* Pb2BaSrS6 (I-42m): SevenNet-l3i5 (machine-learned potential) formation energy -0.9 eV atom⁻¹
* SnSi5 (P3m1), +0.5% (0001) biaxial strain: PBE0 (remark: doubtful: the step to a band edge, which was taken from another method's bands, may not hold here) computed minimum direct energy gap 1.644 eV
* SiO2 (Pna2_1), +3% strain along [001], no Poisson relaxation: DFT (PBE) mean nearest-neighbour (NN) spacing 1.625 Å, minimum distance from O to its nearest neighbors 1.624 Å, longest O bond length in the first coordination shell 1.626 Å
* Cd2Sb2O7 (Fd-3m), uniaxial strain ε = +1% along [001]: PET-OMAD-S (machine-learned potential) strain energy E_s 0.717 meV per atom, uniaxial stress σ (positive in tension) 1.912 GPa
* Ta5NbN6 (Pmm2): PET-OMAD-S (machine-learned potential) cell volume per atom 11 Å^3/atom
* cubic SrTiO3 (Pm-3m): rev-vdW-DF2 (remark: doubtful) directionally averaged hole effective mass (harmonic mean) 1.133 m0
* AuCuO2 (R-3m): SevenNet-0 (machine-learned potential) formation energy -0.1 eV atom⁻¹
* MoNbCSi (R3m), -3.6% (11-20) biaxial strain: DFT (r2SCAN) mean density of states in a window of roughly ±0.2 eV centred on E_F 0.689 states/eV per atom, mean magnitude of the group velocity on the Fermi surface 3.971 10⁵ m/s, strain energy E_s 29.63 meV per atom, average in-plane normal stress (+ tensile, − compressive) -10.16 GPa
* Ba3ZrTi2O9 (Cmmm), -1.6% uniaxial strain along [100]: DFT (PBE) (remark: doubtful: the result may have an error that comes from the set-up or the analysis) m_e* 0.63 m0
* ordered Na0.5Li0.5H (P4/mmm), +2% (001) biaxial strain: DFT (r2SCAN) m_e* 0.47 m0
* ZrOHCl (Pmm2), +1.6% (001) biaxial strain: DFT (PBE) (remark: doubtful) minimum distance from O to its nearest neighbors 0.989 Å, longest O bond length in the first coordination shell 0.989 Å
* TaAlBa2O6 (Fm-3m): RPBE m_e* 0.94 m0
* ordered W0.25Mo0.75S2 (Pmm2), (010) plane strained biaxially by +2%, remaining dimensions unchanged: vdW-DF-C09 computed bandgap energy 0.6 eV
* S (P3_121): DFT (LDA) calculated density 2.505 g/cm3, mean nearest-neighbour (NN) spacing 2.081 Å, length of lattice vector a 4.081 Å, lattice parameter c 4.421 Å, mean bond length between the S site and its 2 nearest neighbours 2.081 Å; vs measured: S (native sulfur, orthorhombic, Fddd): density = 2.1 g/cm³ (specific gravity)
* SbB2N3 (R32), with the lattice vectors of AlB2N3: DFT (LDA) mean density of states in a window of roughly ±0.4 eV centred on E_F 0.080 states/eV per atom
* antifluorite Na2S (Fm-3m), +0.8% (001) biaxial strain: HSE06@PBE computed bandgap energy 3.3 eV